Calculated properties

formula & space group & theory & result \\
\hline
Y4N2Te3 & Pnna & r2SCAN+rVV10 shifted to the HSE06 gap & real part of the refractive index for E ∥ a at 589 nm 2.85; index of refraction along b at a wavelength of 589 nm 3.09; refractive index at 589 nm for light polarized along c 3.07 \\
monoclinic RbBaAs3 & C2/m & r2SCAN+rVV10 shifted to the HSE06 gap & refractive index at 589 nm for light polarized at 3° to a 2.62; index of refraction along b at a wavelength of 589 nm 3.14; index of refraction at 589 nm almost perpendicular to the ab-plane 3.16 \\
monoclinic Na4PbSi2Te6 & C2 & r2SCAN shifted to the HSE06 gap + spin-orbit coupling & n(589 nm, E ⊥ ab) 3.07; index of refraction along b at a wavelength of 589 nm 3.47; real part of the refractive index for E ∥ a at 589 nm 3.47 \\
triclinic C28H22N2O18Sm2 & P-1 & r2SCAN+rVV10 shifted to the HSE06 gap & refractive index at 589 nm in a direction 18° from the b axis 1.67; refractive index at 589 nm for light polarized at 42° to a 1.83; refractive index at 50° from [001] at a wavelength of 589 nm 2.07 \\